Computed values

C16N8H48Br3Cl [P1]
functional: r²SCAN
mean Cl–neighbor distance (3 nearest neighbors): 2.279 angstrom